Formula & Symmetry & Theory & Remark & Result \\
\hline
trigonal BiScTeO$_6$ & No. 163 & DFT-r2SCAN & - & high-frequency edge of the phonon DOS 713 1/cm; maximum longitudinal phonon frequency at the Gamma point 713 1/cm; average phonon frequency 355 1/cm; Debye temperature from the first moment of the phonon density of states 681 K; max. phononic bandgap width 9 1/cm; ZPE 66.0 meV/atom \\
LiCuVO4 & Imma & DFT-r2SCAN & - & high-frequency edge of the phonon DOS 947 1/cm; maximum longitudinal phonon frequency at the Gamma point 946 1/cm; average phonon frequency 381 1/cm; Debye temperature from the first moment of the phonon density of states 731 K; max. phononic bandgap width 66 1/cm; ZPE 70.8 meV/atom \\
hexagonal SmZn$_3$P$_3$ & No. 194 & DFT-r2SCAN & has imaginary modes; may be too low, without LO-TO splitting & high-frequency edge of the phonon DOS 373 1/cm \\
NaErO2 & R-3m & DFT-r2SCAN & - & high-frequency edge of the phonon DOS 563 1/cm; maximum longitudinal phonon frequency at the Gamma point 563 1/cm; average phonon frequency 280 1/cm; Debye temperature from the first moment of the phonon density of states 537 K; max. phononic bandgap width 0 1/cm; ZPE 52.1 meV/atom \\